First-principles data

| compound | symmetry | system | method | cell volume per atom [Å^3/atom] |
|---|---|---|---|---|
| ordered Hg0.5Zn0.5Se | P3m1, trigonal | - | SevenNet-l3i5 (machine-learned potential) | 27.1 |
| GeO6Si2 | C2, monoclinic | -1% isotropic strain within the (001) plane | PET-OMat-S (machine-learned potential) | 13.4 |
| Ga2SeS | P-6m2 | -0.8% uniaxial strain along [11-20] | PET-MAD-S 1.6+D3(BJ) (machine-learned potential) | 22.7 |
| manganese cadmium sulfide Mn5CdS | P4/mmm, tetragonal | - | PBEsol | 13.1 |